Crystal; Case; Functional; Remark; Result
an O vacancy near the interface of amorphous HfO2 on amorphous In3GaZn2O8; 0.7 Å into the amorphous In3GaZn2O8 from interface 2, at a site bonded to 1 Hf + 3 In; hybrid DFT (HSE06); "one site in one model; one charge is only metastable; the glass itself may hold the carrier; not converged with the cell's size; a lower structure may be missing; this method missed its lab check; includes rebonding"; "optical (vertical) transition level ε_opt(+1→+2) with respect to the valence band maximum of amorphous In₃GaZn₂O₈ 1.01 eV; reorganization energy in the final charge state, q = +1 → +2 1.96 eV; configuration coordinate displacement ΔQ for the +2/+1 transition 10.5 amu^½ Å"
near-interfacial V_O in an amorphous Al₂O₃/In₃GaZn₂O₈ bilayer, both layers amorphous; z = 0.6 Å into a-In₃GaZn₂O₈ (z = 0 at interface 2), bonding neighbors: 1 Al, 1 Ga, 1 In; hybrid DFT (HSE06); "one site in one model; one charge is only metastable; the glass itself may hold the carrier; this method missed its lab check; includes rebonding"; "optical (vertical) transition level ε_opt(0→+1) with respect to the valence band maximum of amorphous In₃GaZn₂O₈ 0.79 eV; reorganization energy in the final charge state, q = 0 → +1 1.50 eV; configuration coordinate displacement ΔQ for the +1/0 transition 11.8 amu^½ Å"